DFT results

## Zr2Mo3Fe (P63/mmc)
DFT (r2SCAN) results
density: 8.34 g/cm³
cohesive energy: 5.58 eV/atom
states at Fermi level: 0.664 per eV per atom

## Cu2HfHgTe4 (No. 111)
r2SCAN+rVV10 results
energy of formation: -0.42 eV per atom

## Ca2ISb (No. 166)
hybrid DFT (HSE06) results
theoretical band gap: 1.73 eV

## CsLu2F7 (Cmmm)
an optimally tuned hybrid with spin-orbit coupling results
theoretical band gap: 11.80 eV

## TeClF5 (P21)
r2SCAN+D4 results
net moment: 0.00 μB per atom

## HO2RaV (No. 63)
r2SCAN+U+rVV10 results
net moment: 0.00 μB per atom

## Br3Cl3ReV (No. 143)
r2SCAN+U results
net moment: 0.00 μB per atom

## PdPt6Th2U (No. 139)
r2SCAN+rVV10 results
density: 16.88 g/cm³
energy above competing phases: 4 meV/atom
cohesive energy: 7.09 eV/atom
states at Fermi level: 0.29 per eV per atom